DFT results

Formula & Symmetry & Case & Method & Remark & Result \\
\hline
SmCoGe$_2$(001) surface & #63 & NSP calculation & r²SCAN & - & WF 4.1 eV \\
FeCo5Si2 & P4/mmm & interstitial H & r²SCAN & in a cell of 16 atoms & H–host binding energy for a single guest atom -1.04 eV; relaxation volume Ω$_{rel}$ of an interstitial hydrogen atom 3.8 Å3 \\
Ba$_4$La$_4$Cu$_4$Ti$_4$O$_{23}$ & #123 & - & r²SCAN & - & theoretical band gap E$_g$ 0.0 eV \\
Li$_6$InN$_3$ & #2 & - & r²SCAN & - & compression modulus 80 GPa \\
TeSe5 & C2 & (100) surface & r²SCAN+rVV10 & - & VBM depth below vacuum 5.3 eV \\
Ba$_2$Fe$_2$GeO$_7$ & #19 & - & r²SCAN+U & - & ΔH$_f$ -2.3 eV/atom \\
BaPd$_4$AlSi$_2$(101) surface & #123 & - & r²SCAN & perhaps lowered by a distortion & surface energy γ 1.0 J m-2 \\
Pd$_4$Zn$_3$Si(112) surface & #123 & - & r²SCAN & - & E$_{ads}$(C) from r2SCAN 3.31 eV \\
KCuZnTiSe3S & P1 & - & r²SCAN & - & net magnetization 0.0 Bohr magnetons per atom \\
ErRhS$_3$ & #62 & - & r²SCAN & 4f moments left out & net magnetization 0.0 Bohr magnetons per atom \\
ZrRh$_2$SnSb$_2$ & #115 & - & r²SCAN+rVV10 & - & mass density 8.65 g/cm³; energy relative to competing phases 78 meV per atom; cohesive energy 5.17 eV/atom; N(E$_F$) 0.13 per eV per atom \\
Mo$_4$SiTe$_8$ & #216 & - & r²SCAN+rVV10 & - & elastic shear modulus 49 GPa; E 119 GPa \\